Computed values

GGA-PBEsol run on LaRhZn₁₁ in P1̄, neutral interstitial H, vs. pure elements, 26 atoms/cell finished: E_f = 0.08 eV
r²SCAN run on Ga₆AlP₃As₄ in Imm2, neutral Al-on-P antisite (site 3 of 3), vs. pure elements, 28 atoms/cell finished: E_f = 2.99 eV
GGA-PBEsol run on Ti₂HgBr₄ in C2/m, neutral Ti-site vacancy, vs. pure elements, 28 atoms/cell finished: E_f = 1.39 eV
GGA-PBEsol run on TiNbWN₃ in P6̄, neutral W-site vacancy, vs. pure elements, 36 atoms/cell finished: E_f = 2.68 eV
r²SCAN run on HfWMo₂Si₈ in Cmmm, neutral Mo-site vacancy, vs. pure elements, 24 atoms/cell finished: E_f = 4.41 eV
PET-OMat-S (machine-learned potential) run on Ti₃Cu₄In in P4/mmm, neutral In-site vacancy, vs. pure elements, 32 atoms/cell finished: E_f = 1.92 eV
r²SCAN+rVV10 run on ZrSHBr, neutral S-on-Br antisite in a sheet, vs. pure elements, 48 atoms/cell finished: E_f = 1.31 eV
HSE run on Ca₄AuAg₂ in R3̄m, neutral Ag-site vacancy, vs. pure elements, 28 atoms/cell (remark: doubtful: it includes the strain energy of another functional's geometry) finished: E_f = 0.68 eV
r²SCAN run on SrAuP in I4̄m2, neutral P-site vacancy, vs. pure elements, 30 atoms/cell finished: E_f = 1.67 eV
r²SCAN run on Mg₄IrPdGe₂ in P6̄m2, neutral Mg-site vacancy (next to 3 Ge, 1 Ir, 4 Mg and 3 Pd), vs. pure elements, 32 atoms/cell finished: E_f = 0.59 eV
GGA-PBEsol run on Sr2AuIn3 in Cm, neutral Au vacancy, 24-atom cell, from the pure elements finished: E_f = 1.74 eV
GGA-PBEsol run on Ga₃Al₃N₅As in P3m1, neutral Ga-site vacancy (site 2 of 3), vs. pure elements, 48 atoms/cell finished: E_f = 2.10 eV
LDA run on SnGe₇Se₈ in Pm, neutral Se-site vacancy (site 5 of 8), vs. pure elements, 32 atoms/cell finished: E_f = 1.97 eV
r²SCAN+D3(BJ) run on Mg₇In₄Sn in P3̄m1, neutral Mg-site vacancy (site 4 of 4), vs. pure elements, 48 atoms/cell (remark: doubtful) finished: E_f = 0.97 eV
HSE06+D3(BJ) run on TaSn₄S₇Se₃ in P3m1, neutral Sn-on-Se antisite (site 2 of 3), vs. pure elements, 45 atoms/cell (remark: doubtful: it includes the strain energy of another functional's geometry) finished: E_f = 1.32 eV
r²SCAN run on HfFePd₆ in P6₃/mmc, neutral Pd-site vacancy (site 1 of 2), vs. pure elements, 32 atoms/cell finished: E_f = 1.77 eV
SCAN+rVV10 run on Cs₂NaScH₆ in Fm3̄m, neutral H-site vacancy, vs. pure elements, 40 atoms/cell (remark: doubtful: the cell isn't fully relaxed) finished: E_f = 1.34 eV
r²SCAN run on Mo₂S₃Te in Pmc2₁, neutral Mo-on-Te antisite, vs. pure elements, 24 atoms/cell (remark: doubtful: it includes the strain energy of another functional's geometry) finished: E_f = 3.65 eV
vdW-DF2 run on BaSrAl4 in F-43m, neutral Sr-on-Ba antisite, 24-atom cell, from the pure elements finished: E_f = -0.22 eV
HSE run on Ta4CN in C2/m, neutral N interstitial, 36-atom cell, from the pure elements (remark: doubtful: it includes the strain energy of another functional's geometry) finished: E_f = -0.93 eV
HSE run on SrRhGe₂Si in I4mm, neutral Rh interstitial, vs. pure elements, 25 atoms/cell (remark: doubtful: it includes the strain energy of another functional's geometry) finished: E_f = 0.38 eV
r²SCAN run on Cu₄GaGe in C2/m, neutral Ga-site vacancy, vs. pure elements, 24 atoms/cell finished: E_f = 1.39 eV
HSE run on Ir₃Rh in P4/mmm, neutral Ir-site vacancy (next to 8 Ir and 4 Rh), 32-atom supercell, Ir-rich conditions (remark: doubtful: it includes the strain energy of another functional's geometry) finished: E_f = 2.00 eV
PET-OMAD-S (machine-learned potential) run on Hf2Nb2CN2 in Imm2, neutral Nb vacancy (5-fold site), 35-atom cell, from the pure elements finished: E_f = 3.92 eV
HSE run on CdZn₄SeTe₄ in Cm, neutral Te-site vacancy (site 1 of 4), vs. pure elements, 30 atoms/cell finished: E_f = 3.12 eV
r²SCAN run on Ru₂Co₂PtAl₅ in P4mm, neutral Co-site vacancy (14-fold site), vs. pure elements, 40 atoms/cell finished: E_f = 1.25 eV
GGA-PBEsol run on Ga4Al4AsSb7 in P1, neutral Ga-on-Al antisite (site 4 of 4), 32-atom cell, from the pure elements finished: E_f = 0.07 eV
MS-PBEl run on Ti₂MoC₂Si in P6₃mc, neutral Si-on-C antisite (next to 3 Mo and 3 Ti), vs. pure elements, 48 atoms/cell (remark: doubtful: it includes the strain energy of another functional's geometry) finished: E_f = 3.15 eV
HSE run on V₃GaC₂ in P6₃/mmc, neutral vanadium-site vacancy (6-fold site), vs. pure elements, 48 atoms/cell (remark: doubtful: it includes the strain energy of another functional's geometry) finished: E_f = 5.25 eV
r²SCAN+SOC run on InGaP₂ in Cm, neutral Ga-site vacancy (site 2 of 2), vs. pure elements, 32 atoms/cell finished: E_f = 4.86 eV
GGA-PBEsol run on cubic RbMgCl₃, neutral Mg interstitial, vs. pure elements, 40 atoms/cell finished: E_f = 3.63 eV
PET-OMat-S (machine-learned potential) run on Ca8Sb5Te in I-4, neutral Sb vacancy (site 2 of 2), 28-atom cell, from the pure elements finished: E_f = 1.75 eV